When Ba substituting for Rb in RbCN5O2 (space group P1) (1 in 4) is calculated with DFT-r2SCAN, the computed largest E_g near the Fermi energy is 2.632 eV and the computed highest occupied to lowest unoccupied eigenvalue gap is 0.000 eV.
When a neutral Ge vacancy in SiGeO4 (space group Cmmm) (24-atom cell) is calculated with HSEsol, the computed largest E_g near the Fermi energy is 2.589 eV, the computed highest occupied to lowest unoccupied eigenvalue gap is 0.000 eV, the total magnetization of the cell is 4 Bohr magnetons and the maximum local spin moment is 0.494 Bohr magnetons.
We ran DFT-HSE06 on As_Ni (site 1 of 2) in CaNi4O8 (space group R-3m) (1-in-8 replacement) and found that its computed largest E_g near the Fermi energy is 1.756 eV, its computed highest occupied to lowest unoccupied eigenvalue gap is 1.756 eV, its total magnetization of the cell is 5 Bohr magnetons and its maximum local spin moment is 1.701 Bohr magnetons.
When Al_Zn (site 1 of 3) in MgZn5O6 (space group P-4m2) (1-in-20 replacement) is calculated with DFT-HSE06, the computed largest E_g near the Fermi energy is 2.352 eV and the computed highest occupied to lowest unoccupied eigenvalue gap is 0.000 eV.
We ran r2SCANh on MgLa2TiO6 (space group P21/c) and found that its computed largest E_g near the Fermi energy is 4.643 eV and its computed highest occupied to lowest unoccupied eigenvalue gap is 4.643 eV.
When neutral Al_Ga (site 1 of 2) in In4Ga2AlP7 (space group R3m) (42-atom host supercell) is calculated with DFT (LDA), the computed largest E_g near the Fermi energy is 0.676 eV and the computed highest occupied to lowest unoccupied eigenvalue gap is 0.676 eV.
When a neutral Y-on-Sb antisite in YPb2SbO6 (space group C2/m) (40-atom cell) is calculated with DFT-r2SCAN, the computed largest E_g near the Fermi energy is 1.956 eV and the computed highest occupied to lowest unoccupied eigenvalue gap is 0.130 eV.
We ran HISS on Mg3Nb6O11 (space group P-3m1) and found that its computed largest E_g near the Fermi energy is 1.663 eV and its computed highest occupied to lowest unoccupied eigenvalue gap is 1.663 eV.
When a neutral Br vacancy (site 2 of 2) in Na2AgSbBr6 (space group R3) (30-atom cell) is calculated with DFT-HSE06, the computed largest E_g near the Fermi energy is 1.440 eV, the computed highest occupied to lowest unoccupied eigenvalue gap is 1.440 eV, the total magnetization of the cell is 1 Bohr magnetons and the maximum local spin moment is 0.427 Bohr magnetons.
When Ru_Sb (3-fold site) in Sb2AsS2 (space group C2/m) (1-in-12 replacement) is calculated with HISS (remark: doubtful), the computed largest E_g near the Fermi energy is 0.773 eV.
When Zn_Ga in InGaWO6 (space group P-421m) (1-in-4 replacement) is calculated with DD-r2SCANH (remark: doubtful: the moment doesn't fit the electron count, so bands are partly filled on this k-mesh), the computed largest E_g near the Fermi energy is 2.856 eV, the computed highest occupied to lowest unoccupied eigenvalue gap is 0.000 eV, the total magnetization of the cell is 0.750 Bohr magnetons and the maximum local spin moment is 0.092 Bohr magnetons.
We ran HSEsol on Nb_Ge in Fr2GeP2 (space group Ibam) (Nb doping level: 10%) (remark: doubtful: the cell isn't fully relaxed) and found that its computed largest E_g near the Fermi energy is 0.953 eV, its computed highest occupied to lowest unoccupied eigenvalue gap is 0.953 eV, its total magnetization of the cell is 1 Bohr magnetons and its maximum local spin moment is 0.530 Bohr magnetons.